Calculated properties

Q: What does RPBE give for hcp Ru (10$\bar{1}$8)[1$\bar{2}$10] symmetric tilt grain boundary (remark: not checked against measurements; the cut leaves faces that lie above the crystal's plain ones)?
A: The work of separation is 4.10 J/m².

Task: estimate the RPBE result for the Σ5 (310)[001] symmetric tilt grain boundary in CsCl-type RhAl (remark: not checked against measurements).
Answer: work of separation 2.85 J/m²

Q: What does GGA-PBEsol give for Σ3 [1$\bar{1}$0] asymmetric tilt grain boundary with (33$\bar{1}$)/(1 1 13) boundary planes in fcc Cu (remark: not checked against measurements)?
A: The work of separation is 3.26 J/m².

Q: What does RPBE give for the (110)/(114)[1$\bar{1}$0] asymmetric tilt CSL boundary (Σ = 3) in B1-phase TaC (remark: not checked against measurements; the cut leaves faces that lie above the crystal's plain ones)?
A: The work of separation is 4.10 J/m².

Task: estimate the GGA-PBEsol result for the Σ11 (332)[1-10] symmetric tilt grain boundary in rock-salt TiN (remark: not checked against measurements).
Answer: work of separation 3.74 J/m²

Q: What does GGA-PBEsol give for the C54 TiSi$_{2}$(001)/TiSi$_{2}$(001) interface with 6.8 B atoms/nm² (layers listed bottom to top, close-packed rows aligned, a < b < c setting) (remark: the same calculation in r2SCAN missed its lab check; an idealized interface; the parted faces rebuild; a lower structure may exist)?
A: The work of separation (at the weakest cut) is 3.67 J/m².

Q: What does r²SCAN give for the Σ35 (513)[11-2] symmetric tilt grain boundary in bcc W (remark: not checked against measurements)?
A: The work of separation is 4.97 J/m².

Task: estimate the RPBE result for the (31$\bar{4}$4) twin boundary in Mg-type Zr (remark: not checked against measurements; a lower structure may exist; the work of separation may be too high; may not be converged; may depend on the cell's size; the boundary is a wide layer).
Answer: work of separation 2.50 J/m²

Task: estimate the r²SCAN result for the Σ15 (5-12)[11-2] symmetric tilt grain boundary in fcc Rh (remark: not checked against measurements).
Answer: work of separation 3.99 J/m²

Task: estimate the r²SCAN result for the D022 Al3Nb(112) / 7.3 F atoms per nm² / D022 Al3Nb(112) junction (stacking from bottom to top, close-packed rows parallel, leads aligned) (remark: this method missed its lab check; an idealized interface; the parted faces rebuild; a lower structure may exist).
Answer: work of separation (at the weakest cut) 1.33 J/m²

Task: estimate the RPBE result for the Σ59 (7-13)[11-2] symmetric tilt grain boundary in rock-salt TiC (remark: not checked against measurements).
Answer: work of separation 2.34 J/m²

Task: estimate the r²SCAN result for the Σ51 [1$\bar{1}$0](117) symmetric tilt boundary in a bicrystal of fcc gold (remark: not checked against measurements).
Answer: work of separation 1.72 J/m²

Task: estimate the GGA-PBEsol result for the coincidence interface of NiAl(110) with Al-terminated α-Al2O3(0001) (commensurate 8:5 interface supercell, rotated 0°, Al$_{2}$O$_{3}$ strained -1.8%/-3.7%) (remark: the same calculation in r2SCAN missed its lab check; an idealized interface; the partner is strained, as a thick film wouldn't be; a lower structure may exist; the conductor's atoms have changed the termination; the work of separation splits a layer arbitrarily).
Answer: work of separation (each face keeping its interfacial atoms) 2.91 J/m²

Task: estimate the HSE result for the Σ51 (551)[1-10] symmetric tilt grain boundary in diamond-cubic Si (remark: not checked against measurements).
Answer: work of separation 3.04 J/m²

Task: estimate the RPBE result for the C11b MoSi$_{2}$(110)/C11b MoSi$_{2}$(110) interface containing 7.1 × 10¹⁴ N atoms/cm² (bottom layer named first, in-plane close-packed directions parallel) (remark: the same calculation in r2SCAN missed its lab check; an idealized interface).
Answer: work of separation (at the weakest cut) 2.21 J/m²

Q: What does GGA-PBEsol give for the Σ51 (551)[1-10] symmetric tilt grain boundary in fluorite CoSi2 (remark: not checked against measurements; may include another fault beside the boundary; a lower structure may exist; may depend on the cell's size)?
A: The work of separation is 3.00 J/m².